{"compound": "SrCuAl", "space_group": "P4/nmm, #129", "method": "r2SCAN", "C11 [GPa]": 86.1, "C12 [GPa]": 5.6, "C13 [GPa]": 17.9, "C33 [GPa]": 11.7, "C44 [GPa]": 22.7, "C66 [GPa]": 18.5}
{"compound": "BaLaCuSeS2", "space_group": "Cmcm", "method": "r²SCAN+rVV10", "remark": "elastically unstable", "C11 [GPa]": 111, "C12 [GPa]": 36.5, "C13 [GPa]": 19.9, "C22 [GPa]": 62.4, "C23 [GPa]": 28.6, "C33 [GPa]": 91.7}